Calculated properties

According to G0W0@ωB97X-D3(BJ)//ωB97X-D3(BJ), gaseous NbPhF4 (name: tetrafluoro(phenyl)niobium) (remark: not checked against measurements) has an ionization energy of occupied level 13, counted from the highest, degenerate levels grouped of 15.5 eV, an ionization energy of occupied level 14, counted from the highest, degenerate levels grouped of 16.0 eV, an ionization energy of occupied level 15, counted from the highest, degenerate levels grouped of 16.3 eV, an ionization energy of occupied level 16, counted from the highest, degenerate levels grouped of 16.5 eV, an ionization energy of occupied level 17, counted from the highest, degenerate levels grouped of 16.8 eV and an ionization energy of occupied level 18, counted from the highest, degenerate levels grouped of 17.4 eV.
According to ωB97X-D3(BJ), the gas-phase abstraction Sc(MeCp)3 + CH3 → Sc(cyclo[C(CH2)CHCHCHCH])(MeCp)2 + CH4 has a 298 K reaction entropy at 1 bar of -7.9 J/(mol K) and a zero-point energy correction to the reaction enthalpy of 5.9 kJ/mol.
At the r2SCAN+rVV10 level, a single Pt adatom on monolayer h-BN under 3% of biaxial tension (remark: this method missed its lab check on barriers) shows a hopping barrier along the easiest diffusion direction of 0.715 eV.
At the PBE0-D3(BJ)/SMD//B3LYP-D4 level, the aqueous cleavage of the Si-O bond of Si(OSiH3)2F-OSiH3 (a cluster model of SiO2) by F⁻ (3 further explicit waters, etchant at 1 mol/L, associative path) (remark: this method missed its lab check) shows a Gibbs energy of the addition intermediate at 25 °C measured from the isolated reactants of 12.7 kJ/mol.
At the rev-vdW-DF2//r2SCAN+rVV10 level, the reaction GeH3SiH3(g) + H* → GeH3* + SiH4(g) (exchange with a surface group; the molecule's Ge atom gives one of its own H atoms to the leaving group, and takes the surface's) at a surface Ge atom on H-covered Ge(110) (1.36 nm² cell) (remark: not checked against measurements) shows a ΔE_ads before reaction (negative if bound) of -0.23 eV, a net reaction energy including product desorption, from separated reactants to separated products of -0.37 eV, a reaction energy from separated reactants to adsorbed products, before desorption of -0.52 eV and a desorption energy of the volatile product of 0.15 eV.
At the r²SCAN level, the Ti-Ti pair (Ti on Co's site) in Co in Fm-3m (108-site supercell, 2.70 Å apart, on lattice sites 2.48 Å apart, sharing 4 host neighbours, parallel moments) shows a V_rel(pair) − ΣV_rel(isolated defects) of 0.2 Å^3, a max. displacement of a matrix atom of 0.08 Å, a net Bader charge of titanium of 1.27 e, a d_min(Ti-Co) of 2.45 Å and an off-centre shift of titanium relative to its lattice site of 0.11 Å.
According to LC-ωPBE-D3(BJ)/SMD//B3LYP-D4, the Al-N hydrolysis step in acidic wet etching of AlN (modeled by the AlCl₂(H₂O)-NHAl(OH)₂(H₂O) cluster) with aqueous H₃O⁺ (3 additional explicit water molecules, 1 M etchant, hydrolysis) (remark: this method missed its lab check; includes the metal's uptake of water; the metal may hold too few waters; forms with a further bridge, which can be much lower, were left out) has a G_rel of the reactant complex (RC) at 25 °C, with the infinitely separated reactants set to zero of -15.8 kJ/mol, a free energy change from the separate reactants to the Al-N bond-breaking transition state at 25 °C of 33.0 kJ/mol and a relative Gibbs energy of the post-reaction complex (25 °C, separated reactants as zero) of -79.5 kJ/mol.
According to HSE06, Na on Al's site in Al4Sb3As in P-43m (an ordered alloy) has an emission FWHM at 300 K for electron capture in charge state -1 of 0.28 eV.